Computed values

Crystal, Space group, Case, Functional, Remark, Result
PtPdSi2, Pmn21, -, vdW-DF, -, density of states within about 0.2 eV of the Fermi level 0.260 states/eV per atom
Ta4GeC3, "P-43m, #215", "neutral C-site vacancy (V_C), 64-atom cell, chemical potentials of the pure elements", optB88-vdW, doubtful: it includes the strain energy of another functional's geometry, defect formation energy 1.98 eV
RuRhAl2, "P4/mmm, #123", -, DFT-PBEsol, -, volume 13.1 Å³/atom
La2CuO4, Cmce, -, DFT-PBE, -, density of states within about 0.4 eV of the Fermi level 0.148 states/eV per atom